Calculated properties

When Ta$_{13}$S$_{27}$ in No. 146 is calculated with r2SCAN+rVV10, the E$_{form}$ is -1.13 eV/atom.